Simulation summary

ωB97X-D3(BJ) predicts that gaseous PtI3⁻ (singlet, anion of: platinum triiodide) has a net Hirshfeld charge on the Pt atom of 0.04 e, a lowest net atomic charge on I from Hirshfeld population analysis of -0.39 e and a maximum Hirshfeld partial charge among the I atoms of -0.25 e.
ωB97X-D3(BJ) gives gaseous Pt(CO) (name: carbonylplatinum) a net Hirshfeld charge on the Pt atom of 0.06 e and a Hirshfeld charge of the carbonyl ligand of -0.06 e.
ωB97X-D3(BJ) predicts that gaseous PtOCl2⁺ (doublet, cation of: dichlorooxoplatinum) has a net Hirshfeld charge on the Pt atom of 0.79 e, a net Hirshfeld charge on the O atom of -0.01 e, a Hirshfeld (stockholder) charge of each Cl atom of 0.11 e, a Hirshfeld spin on Pt of 0.34, a Hirshfeld spin on O of 0.69 and a Hirshfeld atomic spin population of each Cl of -0.02.
ωB97X-D3(BJ) predicts that gaseous PtOF2⁺ (doublet, cation of: difluorooxoplatinum) has a net Hirshfeld charge on the Pt atom of 1.09 e, a net Hirshfeld charge on the O atom of 0.06 e, a Hirshfeld (stockholder) charge of each F atom of -0.07 e, a Hirshfeld spin on Pt of 0.35, a Hirshfeld spin on O of 0.67 and a Hirshfeld atomic spin population of each F of -0.01.
ωB97X-D3(BJ) gives gaseous PtMe3 (name: trimethylplatinum) a net Hirshfeld charge on the Pt atom of 0.34 e, a lowest Hirshfeld charge on a single methyl ligand of -0.15 e, a most positive Hirshfeld partial charge among the CH3 ligands of -0.05 e, a Hirshfeld spin on Pt of 0.54, a min. Hirshfeld spin pop., single CH3 ligand of 0.02 and a maximum Hirshfeld spin on an individual methyl ligand of 0.22.
ωB97X-D3(BJ) predicts that gaseous PtF6⁻ (doublet, anion of: platinum hexafluoride) has a net Hirshfeld charge on the Pt atom of 0.83 e, a lowest net atomic charge on F from Hirshfeld population analysis of -0.35 e, a maximum Hirshfeld partial charge among the F atoms of -0.28 e, a Hirshfeld spin on Pt of 0.62, a min. Hirshfeld spin on one F atom of -0.01 and a maximum Hirshfeld Nα − Nβ on one F atom of 0.10.
ωB97X-D3(BJ) predicts that gaseous Pt(PF3) (name: (trifluorophosphine)platinum) has a net Hirshfeld charge on the Pt atom of -0.01 e and a Hirshfeld (stockholder) charge on the trifluorophosphane ligand of 0.01 e.